formula & symmetry & case & functional & remark & result \\
\hline
As dangling bond (one As, one Ga, one In back-bond) with S replacing the As, near the Al$_2$O$_3$/As-terminated In$_{0.5}$Ga$_{0.5}$As(001) interface & - & bottom As-terminated (001) In$_{0.5}$Ga$_{0.5}$As/Al$_2$O$_3$ interface #2, site 1.3 Å into In$_{0.5}$Ga$_{0.5}$As & HISS & one site in one model; shallow levels aren't counted & defect charge q stable over the whole In$_{0.5}$Ga$_{0.5}$As bandgap 0.00 e \\
palladium monosilicide & Pnma & structure type MnP, lattice parameters b < a < c, [010] tensile test under uniaxial stress conditions & GGA-PBEsol & the same calculation in r2SCAN missed its lab check; in r2SCAN an instability sets in before the peak & theoretical tensile strength, taken at the first true-stress peak 13.3 GPa \\
aqueous conversion of [Ti(C6H6O7)(OH)(H2O)2] (octahedral, doublet, ligand bound by 1 alcohol OH and 2 carboxyl O, protonated at carboxyl O and coordinated alcohol O) to [Ti(C6H5O7)(H2O)3] (octahedral, doublet, ligand bound by 1 alcohol O and 2 carboxyl O, protonated at carboxyl O) & - & balanced by liquid water; ligand, in any protonation state: citrate & ωB97M-V/SMD//B3LYP-D4 with 12 explicit outer waters and a learned potential's vibrations & not checked against measurements; unsure by about 10 kJ/mol & standard ΔG at 25 °C 7.0 kJ/mol \\
rhombohedral perovskite LAO & - & Co-on-Al substitution, total magnetic moment 0 μB for q = 0 and 1 μB for q = -1, metastable configuration at q = -1 & DD-r²SCAN & a lower electronic state was found & generalised configuration coordinate offset ΔQ between the 0 and -1 charge states 1.83 amu^½ Å; maximum atomic displacement between charge states 0 and -1 0.13 angstrom \\
an NbOI2-type monolayer of NbOI2 & - & at +4% strain along the metal-oxygen chain axis with the other axis held, in a form with the cell's two metals shifted opposite ways, on the polar form's lattice & GGA-PBEsol & not checked against measurements & relative energy (polar phase set to zero) 13.09 meV per 8-atom cell \\
non-crystalline InGaZnO$_4$ formed by cooling at 270 kelvin per picosecond & - & O atom (bonded to 1 In, 2 Ga and 1 Zn; 2.83 Å from the defect) at an O vacancy with one H 3.6 Å away (charge -1; as H on metal; the missing O was bonded to 2 In and 1 Ga; the metals nearest to the vacant site are Zn at 1.5 Å, In at 1.9 Å, Zn at 2.1 Å, Zn at 2.6 Å and Ga at 3.0 Å) & HSE06 on r²SCAN geometries & such values missed their lab check; a learned potential made the glass; metals trap two of the electrons, and in HSE06 such forms are almost never as stable as charge +1; includes a lasting rearrangement of the glass & ¹⁷O NMR quadrupolar coupling parameter C_Q -3.23 MHz \\
bare monoclinic HfO2(-111) & - & C atom (in C2F3O2; bonded to 3 F and C) of reacted CF3COOH (split into C2F3O2 (on Hf) and H (on O)), coverage 0.76 per nm² & r²SCAN ΔSCF on r²SCAN+rVV10 geometries & not checked against measurements; other products may be lower & BE(C 1s) − BE(C 1s, C bonded to 3 F and C in CF$_3$COOH gas) -1.61 eV; initial-state contribution to the C 1s core-level shift relative to C bonded to 3 F and C in gas-phase CF$_3$COOH -0.41 eV; C 1s BE shift due to final-state effects (ref. C bound to 3 F and C in CF$_3$COOH vapour) -1.20 eV \\
ZnSe (F-43m) at 6.25% Al occupancy of the Zn site (1.4×10²¹ Al atoms per cm³) & - & neutral dopants on a regular lattice, r2SCAN cell of the dopant-free crystal, SOC off & HSE06 on r²SCAN geometries & not checked against measurements & carrier group velocity at the Fermi surface divided by that of the pristine host band, corrected for the array's zone folding 1.01; spectral weight retained by the unfolded band at E$_F$ 95 %; contribution of aluminum orbitals to the band on the Fermi surface (FS) 6.5 %; replaced-atom character of the undoped band at the Fermi surface 3.5 % \\
wurtzite Al$_{0.67}$Sc$_{0.33}$N alloyed with Si at 2.08% of the metal sites and C at 2.08% of the non-metal sites & - & fully relaxed, single Al$_{31}$Sc$_{16}$SiCN$_{47}$ SQS & r²SCAN+rVV10 & - & average internal structural parameter u 0.3961 \\
bare tetragonal W$_2$N(001), of the β-Mo$_2$N type & - & ordered monolayer of the carboxylic acid C7H6O2 (R-COOH → RCOO* + ½ H2, R = phenyl), 3.64 molecules/nm², 2 per cell & optB88-vdW on rev-vdW-DF2 geometries & this kind of calculation missed its lab check; such changes were mostly too negative; noisy by about 0.05 eV; a carboxylate has bent over, and binds through its carbon too; a ring has leant over, and binds through its carbons & work function change upon coating -1.06 eV \\
aqueous reaction H2O2 + H16GeO2Si9 (SMILES O[Si]1(O)[SiH]2[SiH2][SiH]3[SiH2][SiH]([SiH2]2)[SiH2][GeH]1[SiH2]3) → H2O + H16GeO3Si9 (SMILES O[Si]1(O)[O][GeH]2[SiH2][SiH]3[SiH2][SiH]([SiH2][SiH]1[SiH2]3)[SiH2]2) & - & 1 M undissociated species in pure water, implicit solvent only & r²SCAN-D4/SMD//B3LYP-D4 & checked against only a few measurements & Gibbs free energy of reaction at 25 °C -439.1 kJ/mol \\
free-standing (101) slab of tetragonal (P42/nmc) ZrO$_2$ with 6 cation layers & - & indexed on a 3.6 × 3.6 × 5.2 Å cell, with 2 H2O taken up on each face, doped with 1 Si for Zr per 45 Å² cell, dopants in the middle layers & r²SCAN+rVV10 & not checked against measurements & solution energy with α-cristobalite consumed and monoclinic ZrO$_2$ released 1.024 eV per Si \\
SrHfO$_3$ (perovskite, 8 f.u. cell, 2 Sn in place of Hf) & - & one quasirandom arrangement, vanishing stress tensor, sp. gr. P21/m & r²SCAN+rVV10 & not checked against measurements & mean distance between strontium and its coordinating neighbours 2.690 angstrom; smallest nearest-neighbor distance around Sr 2.506 angstrom; effective co-ordination number of strontium 8.3; maximum atomic displacement of Sr relative to its ideal position 0.17 angstrom; mean distance between tin and its coordinating neighbours 2.062 angstrom; smallest nearest-neighbor distance around Sn 2.058 angstrom \\
Ru(0001)-p(2×2)-O (θ = 1/4, hcp sites) & - & surface Ru atom (bonded to O and 9 Ru, and to Br of the adsorbate; 1.1 Å below the adsorbate-free surface's top heavy atom; one of 2 alike) beside intact adsorbed TiBr4, adsorbed at an areal density of 0.99/nm² & r²SCAN+rVV10 & partly dissociated, with a bond stretched by over 18%; at best metastable, as a reacted form is lower; a bond of the surface opens & bond distance R(Ru–O) 2.02 angstrom; shortest Ru-Ru bond distance 2.58 angstrom; longest Ru–Ru bond 2.84 angstrom; substrate–adsorbate bond distance d(Ru–Br) 2.61 angstrom \\
OsAl & Pm$\bar{3}$m & Pd diffusing by the vacancy mechanism, Os-site substitutional–vacancy pair, vacancy also on the Os site & PBEsol on r²SCAN geometries & the same calculation in r2SCAN missed its lab check; an upper bound & activation energy of diffusion at a fixed vacancy concentration 2.93 eV \\
an extra Rh atom in amorphous SiO2 of ordinary density, built by bond switching & - & charge -1, mean over cells' lowest sites & r²SCAN & this method missed its lab check; the glass is a bond-switching model & d$_{NN}$ of Rh 1.98 angstrom \\
an extra Ir atom in amorphous ZnSnO3 & - & mean over cells' lowest sites & HSE06 on r²SCAN geometries & not checked against measurements; a learned potential made the glass; charge or spin leaves the guest in some cells; an electronic state is unsure; a charge between them is left out, as it didn't stay on the guest & trap level E$_t$ − E$_v$ (+3/-1) 2.37 eV \\
m-zirconium dioxide & - & Sr-on-Zr substitution neighboring a Nb-on-Zr substitution, energetically preferred configuration in each charge state & DD-r²SCAN & the pair may not be bound; the supercell may bias an open shell's anisotropy; not checked against measurements & lowest of the three principal elastic dipole components, charge -3, Fermi level pinned to the VBM (positive = lattice dilation) 13.4 eV; elastic dipole tensor, middle principal component, q = -3, E$_F$ at VBM, positive if the defect expands the lattice 19.2 eV; maximum principal elastic dipole, charge -3, E$_F$ − E$_{VBM}$ = 0 (positive for expansion) 30.9 eV \\
Si(100)-(2×1), with one Br on each dimer atom & - & etch step (*Si)2SiBr2 + Br2(g) → (*Si)SiBr3 + *SiBr (Br2 breaking the Si-Si back bond; once the site has reacted with 1 Br2), 1.18 nm² cell & r²SCAN+rVV10 & a ligand bridges two atoms, which the equation doesn't show; includes the strain of a crowded layer; one ligand starts as a bridge to another atom; other bonds change too & length of the new Si-Br bond in the product (shorter of two) 2.30 Å; length of the new Si-Br bond in the product (longer of two) 2.31 Å \\
amorphous mixed oxide of indium, gallium and zinc in the atomic proportions 3:2:1 & - & O atom (neighbours Ga at 1.81 Å (which has 4 O), Zn at 1.94 Å (3 O), In at 2.09 Å (5 O); 2.86 Å from the defect) at an O vacancy (charge 0; the missing O was bonded to 1 Ga and 3 Zn; nearest metals Zn at 1.6 Å, Ga at 1.7 Å, Zn at 2.3 Å, Zn at 2.5 Å and In at 3.2 Å) & r²SCAN ΔSCF & not checked against measurements; a learned potential made the glass & ΔE$_B$(O 1s) with respect to the pristine-film O average 0.15 eV \\
hydroxylated α-Al2O3(0001), with 15.3 bridging OH per nm² & - & reaction O-H* + Ti(OMe)4 → O-Ti(OMe)3* + MeOH (first ligand exchange), 1.37 nm² cell & r²SCAN+rVV10 & this method missed its lab check on barriers; a higher saddle may lie on the way & ΔE‡ relative to the adsorbed reactants 0.58 eV; E(TS) − E(separated reactants) -0.84 eV; E$_a$,rev (from adsorbed products) 0.78 eV; overall barrier E$_b$ (biggest climb from any state to a downstream state, up to and including desorption) 0.82 eV \\
cobalt & Fm$\bar{3}$m & Cu_Co + O_i defect complex, periodic simulation cell of 108 sites & r²SCAN & - & Cu–O distance in the lowest-energy configuration found 3.05 angstrom \\
decomposition of Ti(C$_6$H$_6$)$_2$* to Ti(C$_6$H$_6$)* + C$_6$H$_6$* on C54-structured TiSi$_2$(111) with Si termination and a precoverage of 3.9 N(CH$_3$)$_2$/nm² & - & surface cell area 1.82 nm² & harmonic transition-state theory on RPBE//rev-vdW-DF2 & the barrier may be too high, as the path starts above the reactants' lowest state; the layer rearranges into a higher form than its reference, and a lower one may exist; the search may have missed a lower arrangement of the layer; DFT didn't follow the whole path; may be too fast, as any rise to the separated fragments isn't counted; the reactant is unbound in this method, so this means little & log10 k$_f$(200 °C) in s⁻¹ -27.5; log10 k$_f$(300 °C) in s⁻¹ -20.8; log10 k$_f$(400 °C) in s⁻¹ -16.0 \\
Br-substituted H/4H-SiC(0001) (one H atop each outermost Si, 9.2 H per nm² replaced) & - & reaction H(surface) + HBr(g) → Br(surface) + H2(g), 0.98 nm² surface cell & RPA@PBEsol//r²SCAN+rVV10 & r2SCAN+rVV10 missed its lab check on metals; a rebuilt layer, which a real surface needn't reach; on the hexagonally stacked one of this polytype's two terraces & mean differential reaction energy over the range from zero to this coverage -0.35 eV \\
gas-phase ion-pair formation e⁻ + PCl2(SMe) → PCl2⁻ + SMe⁺ (rearranged) + e⁻ & - & - & r²SCAN-D4//ωB97X-D3(BJ) & not checked against measurements & thermochemical threshold at 0 K 9.10 eV \\
tantalum mononitride & P$\bar{6}$m2 & freestanding nanowire (growth direction [0001], diameter 1.34 nm), 38-atom Ta$_{19}$N$_{19}$ repeat unit & r²SCAN & magnetic here, unlike the bulk, perhaps spuriously & average relaxation-induced bond strain with respect to the ideal as-cut geometry -1.3 %; maximum wire width measured from nucleus to nucleus 12.4 angstrom \\
Co at an Al site of the [1$\bar{1}$0] Σ9 (221) symmetric tilt grain boundary in RuAl with the CsCl structure & - & solute on the Al site 2.6 Å away from the interface plane, boundary area of 0.80 nm² per solute atom & r²SCAN & not checked against measurements & E$_{seg}$ relative to a substitutional site in bulk RuAl (negative if bound) -0.01 eV \\
bixbyite In2O3 & Ia-3 & Ga on In's site next to Mo on In's site, charge +2, spin 1/2, on the In site with 6 O at a mean 2.19 Å and the In site with 6 O at a mean 2.19 Å, about C1 symmetry, nucleus: Mo with 6 O at 1.82 to 2.21 Å, part of the defect and with the most spin & PBEsol on HSE06 geometries & transition-metal guests' couplings missed their lab check; the orbital term is left out, and may be large & ⁹⁵Mo Fermi contact coupling 48.5 MHz; molybdenum-95 axial hyperfine coupling b (A∥ = a + 2b) 26.6 MHz \\
second intermediate in the aqueous cleavage of the Ti-N bond of Ti(NH2)3-NHTi(NH2)3 (a cluster model of a nitrogen-rich nitride of Ti) by HO2⁻ (keeping its O-O bond) & - & 3 further explicit waters, etchant at 1 mol/L, a path on which the metal first binds the new group; at this point: with the bond whole and a new group other than water on the metal & ωB97M-V/SMD//B3LYP-D4 & - & Wiberg bond index of the Ti–N bond to the leaving group 0.47; intrinsic atomic orbital (IAO) charge on the Ti center 1.28 e; IAO charge on the leaving N -0.93 e \\
pentatitanium trisilicide(0001) slab & P6$_3$/mcm & Mn5Si3-type structure, 15.3 Å slab, relaxed in the 1×1 cell, cut between atomic planes 1.28 Å apart, with Ti outermost on one side and Ti and Si on the other, on the side cut with Ti and Si outermost, for the Ti atom 1.11 Å below the outermost atom & r²SCAN & r2SCAN probably overstates the clean faces' magnetism & vertical shift from the bulk lattice site (positive towards the vacuum) 0.17 angstrom; lateral displacement relative to the bulk-terminated position 0.00 angstrom; partial charge from Bader analysis 1.21 e; shortest titanium-silicon distance 2.561 angstrom; on-site magnetic moment m 0.09 μB \\
amorphous InGa$_3$Zn$_2$O$_8$ with an amorphous HfO$_2$ overlayer & - & O atom (bonded to 1 H at 1.00 Å, 1 Ga at 1.87 Å and 1 In at 2.13 Å; bonded to the added H; 2.5 Å into the amorphous InGa3Zn2O8 from the interface) at a Ga vacancy with added H (charge -2; 3.0 Å into the amorphous InGa3Zn2O8 from the interface) in a stack & HSE06 ΔSCF & atoms' shifts narrowly missed their lab check; one small model of the interface; includes a wider rearrangement of the stack; an unsure alignment & ΔBE(O 1s) vs. the interior mean of defect-free amorphous InGa$_3$Zn$_2$O$_8$ 0.78 eV \\
H2 adsorbed on Mo(321) precovered with 6.3 I per nm² & - & 1.11 nm² cell & r²SCAN+rVV10//rev-vdW-DF2 & the same calculation in rev-vdW-DF2 missed its lab check on clean surfaces; an adsorbed state may be short-lived; it may split as it lands; it binds differently on the clean surface & ΔE$_{ads}$ relative to the clean surface (positive = weaker adsorption) 0.53 eV \\